r2SCAN run on tetragonal SrPt2AlGe (strontium platinum aluminum germanide) [P4/nmm], in the SrPt2SnGe lattice finished: near-Fermi-level density of states (DOS, window half-width ≈ 0.2 eV) = 0.539 states/eV per atom
r2SCAN run on tetragonal intermetallic Pt4Cu3Al [I4/mmm], +2% (001) biaxial strain finished: near-Fermi-level density of states (DOS, window half-width ≈ 0.2 eV) = 0.343 states/eV per atom, E_strain = 3.630 meV atom⁻¹
PBEsol run on cubic intermetallic Fe3Sn [Pm-3n] finished: near-Fermi-level density of states (DOS, window half-width ≈ 0.2 eV) = 0.751 states/eV per atom, spin polarisation near the Fermi level = -27.49 %, largest local magnetic moment (spin contribution) = 2.418 μ_B [experimental value: Fe3Sn (D0_19, P63/mmc): ordered moment = 2.27 μB (for Fe, 77 K)]
HSE06 run on CdCu2O3 [Cmmm] finished: near-Fermi-level density of states (DOS, window half-width ≈ 0.2 eV) = 0.233 states/eV per atom